| compound | case | theory | remark | result |
|---|---|---|---|---|
| tetragonal (P42/nmc) Hf$_{0.5}$Zr$_{0.5}$O$_2$:Mg with Mg at a cation-site fraction of 6.25% and compensating V_O at an O-site fraction of 3.12% | clamped to the polar phase's (111) plane at +2% biaxial strain, in its own lowest orientation, one quasi-random Hf15Zr15Mg2O62 cell | r²SCAN+rVV10 | the tetragonal cell is distorted, and is tetragonal only on average | mean Born charge of magnesium 2.23 e; mean Born charge of hafnium 5.15 e; mean Born charge of zirconium 5.28 e; mean Born charge of oxygen -2.59 e |
| Mg-substituted polar orthorhombic ZrO$_2$ with Mg on 3.12% of cation sites and 1.56% of the O sites vacant to compensate it | (111) film at +3% biaxial strain, one quasi-random Zr31MgO63 cell | r²SCAN+rVV10 | the polar phase is strongly distorted | mean Born charge of magnesium 2.29 e; mean Born charge of zirconium 5.34 e; mean Born charge of oxygen -2.66 e |
| tetragonal (P42/nmc) HfO$_2$:Mg with Mg at a cation-site fraction of 3.12% and compensating V_O at an O-site fraction of 1.56% | clamped to the polar phase's (001) plane at -1% biaxial strain, in its own lowest orientation, one quasi-random Hf31MgO63 cell | r²SCAN+rVV10 | the tetragonal cell is distorted, and is tetragonal only on average | mean Born charge of magnesium 2.27 e; mean Born charge of hafnium 5.18 e; mean Born charge of oxygen -2.59 e |
| ZrO$_2$:(Mg,Mo) in the polar Pca2₁ phase, on 3.12% and 3.12% of cation sites respectively | stress-free, one quasi-random Zr30MgMoO64 cell | r²SCAN+rVV10 | - | mean Born charge of magnesium 2.44 e; mean Born charge of zirconium 5.38 e; mean Born charge of molybdenum 6.51 e; mean Born charge of oxygen -2.66 e |